Computed values

At the SCAN level, LiSrAs [No. 129] (remark: doubtful: it includes the strain energy of another functional's geometry) shows an energy of formation of -1.17 eV/atom. According to r2SCANh, LiTaIrAl [No. 216] (under biaxial strain of +4.5% in the (001) plane, other dimensions fixed) has a calculated smallest direct gap of 1.921 eV. According to hybrid DFT (HSE06), Na<sub>2</sub>Ag<sub>3</sub>Br<sub>5</sub> [No. 12] has a calculated band gap of 2.81 eV. According to r2SCAN+SOC, MoCo<sub>3</sub> [No. 221] has a net moment of 0.29 μB/atom. According to DFT (PBEsol), ZnTiN2 [P3m1] (remark: doubtful: two programs disagree under PBEsol) has a shear modulus (Hill average) of 58.02 GPa, a Young's modulus (Hill average) of 159.7 GPa, a Poisson's ratio (Hill average) of 0.376, a longitudinal speed of sound in a polycrystal of 7.216 km/s, a transverse speed of sound in a polycrystal of 3.212 km/s and an elastic Debye temperature of 493.9 K. According to DFT (r2SCAN), BaGa<sub>3</sub>Mg [No. 107] has a density of 5.111 g/cm³, a mean distance to the nearest neighbour of 2.870 Å, a lattice constant a of 4.578 Å, a lattice constant c of 11.50 Å and a mean distance from the Mg site to its 5 nearest neighbours of 2.764 Å. At the DFT (LDA) level, ZrSeTe [No. 164] (remark: without LO-TO splitting) shows a top optical phonon of 249 cm-1. According to r2SCAN+D3(BJ), SrOF [C2/m] has a volume of 15.5 Å³/atom. According to DFT (PBEsol), SrSnHgO<sub>2</sub>Br<sub>2</sub> [No. 8] has a bulk modulus of 39 GPa. According to HSEsol, In<sub>2</sub>AlNSb<sub>2</sub> [No. 156] has a volume of 25.0 Å³/atom. According to DFT (r2SCAN), InGaAsP [No. 24] (remark: without LO-TO splitting) has a top optical phonon of 344 cm-1. At the DFT (r2SCAN) level, Cd<sub>4</sub>HgSTe<sub>4</sub> [No. 160] shows a density of 5.964 g/cm³, a mean distance to the nearest neighbour of 2.749 Å, a lattice constant a of 4.547 Å, a lattice constant c of 55.64 Å and a mean distance from the Hg site to its 4 nearest neighbours of 2.820 Å. According to DFT (PBEsol), Sr4N2HBr [R-3m] has a volume of 21.4 Å³/atom. At the PET-OMat-S+D3(BJ) (machine-learned potential) level, Li<sub>2</sub>Al<sub>2</sub>S<sub>3</sub>Se [No. 5] shows a bulk modulus of 49 GPa. According to hybrid DFT (HSE06), NiCoO2 [R-3m] (+3.6% biaxial strain in the (0001) plane, other dimensions held) (remark: without LO-TO splitting) has a top optical phonon of 736 cm-1. At the DFT (r2SCAN) level, Na2BaSiS4 [I-42m] shows a density of 2.863 g/cm³, a mean distance to the nearest neighbour of 2.423 Å, a lattice constant a of 7.064 Å, a lattice constant c of 7.895 Å and a mean distance from the S site to its first shell of neighbours of 2.137 Å.